[RPBE] SnSb2Te4, freestanding sheet: ionization potential = 4.7 eV
[PBEsol] CoNiCu (Imm2), (100) surface, 4.9 Å film: γ_surf = 2.5 J/m2
[LDA] Mo2S3Se (Pm), neutral Se vacancy, 36-atom cell, from the pure elements (remark: doubtful: it includes the strain energy of another functional's geometry): formation enthalpy = 2.8 eV
[r2SCAN+D3(BJ)] Cs4Au6S5 (P31m), neutral Cs vacancy (13-fold site), 30-atom cell, from the pure elements (remark: doubtful: it includes the strain energy of another functional's geometry): formation enthalpy = 3.9 eV
[PET-MAD-S 1.6 (machine-learned potential)] Hf3TaTi4Si8 (Pm): bulk modulus = 146 GPa
[SevenNet-l3i5 (machine-learned potential)] Al2InGa2Sb5 (C2): bulk modulus = 37 GPa
[PBE+rVV10L] GaAlN2 (P3m1), Sn replacing Ga (Sn_Ga) (site 2 of 2), sublattice concentration 1/8: calculated width of the largest electronic gap close to EF = 2.120 eV, calculated gap between the highest occupied and lowest unoccupied levels = 0.000 eV
[PBEsol] LiAgIn2Te4 (I-4): a = 6.434 Å, lattice constant c = 12.64 Å
[HSE03] MgZnO2 (R3m), Ni replacing Zn (Ni_Zn), sublattice concentration 1/7: calculated gap between the highest occupied and lowest unoccupied levels = 2.618 eV, net magnetic moment of the simulation cell (spin only) = 2 Bohr magnetons, highest spin moment of any atom = 1.737 Bohr magnetons
[HSE06] 2H-SnS2 (P-3m1), sheet, 2 layers: calculated band gap Eg = 2.3 eV [lab value: SnS2 (P-3m1): band gap = 2.27 eV (monolayer)]
[PBE] layered alpha-lithium aluminate: formation energy per atom = -2.7 eV per atom [lab value: LiAlO2 (phase not stated): formation enthalpy = -1188.7 kJ/mol (298 K)]
[MACE-MPA-0 (machine-learned potential)] (11-20)-oriented Pb2SnS2Se surface (P3m1), 8.5 Å thin film: γ_surf = 0.2 J/m2
[PBEsol] TiNbCN (R3m), neutral Nb vacancy, 28-atom cell, from the pure elements (remark: doubtful: it includes the strain energy of another functional's geometry): formation enthalpy = 3.9 eV
[r2SCAN] (0 0 1)-oriented PdSn4 surface (Ccce), 9.6 Å thin film: mean density of states in a window of roughly ±0.2 eV centred on EF = 0.448 states/eV per atom
[PBE] IrPt4 (I4/m): V/N = 15 Å³ per atom
[PET-OMAD-S (machine-learned potential)] ZnSe (zinc selenide), (1 1 0) face, 8.0 Å thin film: γ_surf = 0.4 J/m2 [lab value: surface energy = 0.6 J/m² ((110) face, fracture energy, fracture experiments)]